First-principles data

* VTaP2 in Imm2, on the lattice of VMoP2: PBEsol+DMFT largest local d moment surviving at long times in the paramagnet 0.063 μB, largest instantaneous d-electron local moment 1.818 μB, quasiparticle mass renormalization 1.124
* Pt<sub>3</sub>Ni<sub>2</sub>Au in P4/mmm, at 2.5 GPa: PBEsol+DMFT largest local d moment surviving at long times in the paramagnet 0.353 μB, largest instantaneous d-electron local moment 1.060 μB, quasiparticle mass renormalization 1.528
* MnAu<sub>2</sub>Ga in Fm-3m, on the lattice of MnCu2Ga: PBEsol+DMFT largest local d moment surviving at long times in the paramagnet 3.261 μB, largest instantaneous d-electron local moment 3.436 μB
* Ti<sub>3</sub>Ag in Pm-3n: PBEsol+DMFT largest local d moment surviving at long times in the paramagnet 0.261 μB, largest instantaneous d-electron local moment 1.689 μB, quasiparticle mass renormalization 1.271